Simulation summary

Hf2Sn2S5Se3 (Pm), in the unit cell of Hf2Ti2S5Se3
functional: HSE06+D3
calculated direct gap Eg,dir: 1.416 eV

Pb4STe3 (P4/mmm)
functional: HSE06 hybrid DFT
calculated direct gap Eg,dir: 0.591 eV